Calculated properties

rhombohedral Ni<sub>2</sub>TiZrGe<sub>2</sub> (R3m, no. 160) by DFT (PBEsol) -> formation energy -0.78 eV per atom